DFT results

Li3Ga (Fm-3m) (on the lattice of Li3Au) was studied in DFT (r2SCAN) (remark: doubtful: two programs disagree under PBEsol), where its ρ(300 K) equals 13.2 micro-ohm cm.
Within DFT (r2SCAN), FeRh3Al2 (P4/mmm) (+1.5% uniaxial strain along [100]) is found to have a unit-cell parameter c of 8.933 Å, a ρ_calc of 8.687 g/cm³, an average nearest-neighbor distance of 2.580 Å, a minimum first-shell distance around Fe of 2.599 Å, a d_max from Fe to its first coordination shell of 2.599 Å and a mean lateral strain ε_lat of -0.491 %.
Within DFT (PBEsol), TiSiC2 (P3m1) (at 6 GPa) is found to have a lowest optical-branch frequency at the BZ center (negative for an imaginary mode) of 207.2 1/cm, a mean phonon thermal conductivity κ_ph at a temperature of 300 K of 85.58 W/m·K, a lattice thermal conductivity perpendicular to the c axis at 300 K of 101.1 W/m·K, a lattice contribution to the c-axis thermal conductivity at 300 K of 54.61 W/m·K and an isotropic average of the lattice thermal conductivity tensor at 300 K in the absence of isotopic disorder of 90.97 W/m·K.
Within hybrid DFT (HSE06), NbRu2Cu (P4/mmm) is found to have a Θ_D (elastic) of 444.7 K.
Rh7In (Fm-3m) was studied in vdW-DF-cx, where its density of states within about 0.2 eV of the Fermi energy equals 1.076 states/eV per atom.
MgCd2ZnO4 (P3m1) was studied in DFT (r2SCAN), where its average electron effective mass equals 0.17 mₑ.
Within PBEsol+DMFT, Nb4CuSn (I422) is found to have a largest screened d-shell local moment in the paramagnetic phase of 0.123 μ_B, a largest equal-time local magnetic moment of any d shell of 1.774 μ_B and a quasiparticle mass enhancement of 1.126.
In5AlAs3Bi3 (P3m1) (-2% uniaxial strain along [11-20]) was studied in PET-OMat-S+D3(BJ) (machine-learned potential), where its mean atomic volume equals 32.1 Å3/atom.
Within DFT (LDA), MgHfAu2Si2 (P-6m2) is found to have a density of states within about 0.2 eV of the Fermi energy of 0.288 states/eV per atom.
K2LuGaO4 (P2/m) was studied in DD-RSH-CAM, where its calculated band gap equals 6.00 eV.
LuIr (P63/mmc) (+1.2% uniaxial strain along [0001]) was studied in N12, where its density of states within about 0.2 eV of the Fermi energy equals 0.987 states/eV per atom, its mean Fermi velocity ⟨v_F⟩ equals 3.319 10⁵ m/s, its strain energy equals 0.896 meV per atom and its σ (uniaxial, tension positive) equals 0.706 GPa.
Within vdW-DF-C09, Cd3HgZn2Se6 (P1) is found to have a calculated band gap of 0.47 eV.